Computed values

RuSi (space group Pm-3m), dissolved W, rich limits set by the pure elements or spontaneous vacancies, ignoring other compounds by optB86b-vdW on r²SCAN geometries (remark: the same calculation in r2SCAN missed its lab check; may not be converged with the cell's size; this route is in doubt) → equilibrium Ea for Ru-vacancy-assisted diffusion from the ground-state site, Ru-rich 4.91 eV, activation energy for Si-vacancy-mediated diffusion at equilibrium under Ru-rich conditions, referenced to the most stable site 4.39 eV, activation energy for Ru-vacancy-mediated diffusion at equilibrium under Si-rich conditions, referenced to the most stable site 4.31 eV, equilibrium Ea for Si-vacancy-assisted diffusion from the ground-state site, Si-rich 6.19 eV
RuTi (space group Pm-3m), dissolved Ca, chemical potentials bounded by the elemental phases or spontaneous vacancy formation, competing compounds not considered by RPBE on r²SCAN geometries (remark: the same calculation in r2SCAN missed its lab check; may not be converged with the cell's size; this route is in doubt) → equilibrium Ea for Ru-vacancy-assisted diffusion from the ground-state site, Ru-rich 9.35 eV, activation energy for Ti-vacancy-mediated diffusion at equilibrium under Ru-rich conditions, referenced to the most stable site 4.33 eV, activation energy for Ru-vacancy-mediated diffusion at equilibrium under Ti-rich conditions, referenced to the most stable site 4.91 eV, equilibrium Ea for Ti-vacancy-assisted diffusion from the ground-state site, Ti-rich 5.81 eV